Simulation summary

With PBE, we obtain for a (11-20) film of CaSi2 (about 10 Å thick, with La for the outermost Ca) a density of states within about 0.2 eV of the Fermi energy of 0.347 states/eV per atom.
With LDA, we obtain for a (100) film of Cu3Si (about 7 Å thick) a density of states within about 0.2 eV of the Fermi energy of 0.250 states/eV per atom.
Calculations on the (100) surface of LaRhSi3 in I4mm (8.6 Å film) with r²SCAN+rVV10 yield a density of states within about 0.2 eV of the Fermi energy of 0.429 states/eV per atom.
Calculations on the (1 1 1) facet of L12 Ni3Fe in Pm-3m, no. 221 (8.1 Å film) with LDA yield a density of states within about 0.2 eV of the Fermi energy of 0.866 states/eV per atom and a highest spin moment of any atom of 2.832 μ_B.